- Rh5Ru4 (I4/mmm): r²SCAN a 8.047 angstrom, c-axis length 3.790 angstrom
- Y2Hf2Ir3 (R-3m): r²SCAN a 4.593 angstrom, c-axis length 24.05 angstrom, calculated density 12.60 g/cc, mean nearest-neighbour (NN) spacing 2.818 angstrom, minimum interatomic distance 2.764 angstrom